First-principles data

r2SCAN+U run on Ca3Mg2Fe(CO3)6 [P-1] finished: heat of formation = -2.30 eV atom⁻¹
r2SCAN+U run on CeSmO2Cl2 [P4mm] finished: heat of formation = -3.49 eV atom⁻¹
r2SCAN+U run on Ba2GaO6U [Fm-3m] finished: heat of formation = -3.15 eV atom⁻¹
DFT (r2SCAN) run on CuLa2RhZn4 [Amm2] finished: heat of formation = -0.47 eV atom⁻¹
DFT (r2SCAN) run on Sn2Sr5 [C2/c] finished: heat of formation = -0.59 eV atom⁻¹
DFT (r2SCAN) run on CeGdCu2O2Se2 [P4mm] finished: heat of formation = -2.15 eV atom⁻¹
r2SCAN+rVV10 run on C6H6Br2Cl2CuN4 [C2/c] finished: heat of formation = -0.15 eV atom⁻¹
r2SCAN+U run on NiNpO8Sn2 [Cmmm] finished: heat of formation = -2.18 eV atom⁻¹
r2SCAN+rVV10 run on Cs3Rb3CaCl8 [R-3m] finished: heat of formation = -2.39 eV atom⁻¹
DFT (r2SCAN) run on Fe2La3Sn7 [Cmmm] finished: heat of formation = -0.48 eV atom⁻¹
DFT (r2SCAN) run on P2Pd4Y [Cmmm] finished: heat of formation = -0.88 eV atom⁻¹
DFT (r2SCAN) run on AcAsO [Cmcm] finished: heat of formation = -2.52 eV atom⁻¹
DFT (r2SCAN) run on Sc2MgPd4Al [R-3m] finished: heat of formation = -0.90 eV atom⁻¹
DFT (r2SCAN) run on Li2PbPd2Sc2Sn [P-4m2] finished: heat of formation = -0.75 eV atom⁻¹
DFT (r2SCAN) run on Sr8CrRh3O16 [I-42m] finished: heat of formation = -2.37 eV atom⁻¹
r2SCAN+rVV10 run on AuGeTe [P1] finished: heat of formation = 0.06 eV atom⁻¹
DFT (r2SCAN) run on Ga4La2NiSn2 [I4/mmm] finished: heat of formation = -0.54 eV atom⁻¹
DFT (r2SCAN) run on CuRu5Sc6 [Immm] finished: heat of formation = -0.56 eV atom⁻¹
r2SCAN+rVV10 run on Am4Br6O [P6_3mc] finished: heat of formation = -2.26 eV atom⁻¹
DFT (r2SCAN) run on Ag2La2Y [P2_1/m] finished: heat of formation = -0.20 eV atom⁻¹
DFT (r2SCAN) run on ClH2O2Pr [P2_1/m] finished: heat of formation = -2.27 eV atom⁻¹
DFT (r2SCAN) run on YbMgH4 [Cmc21] finished: heat of formation = -0.46 eV atom⁻¹
DFT (r2SCAN) run on CuZnW2O8 [P1] finished: heat of formation = -1.96 eV atom⁻¹
DFT (r2SCAN) run on Ba5ClO12P3 [P6_3/m] finished: heat of formation = -3.15 eV atom⁻¹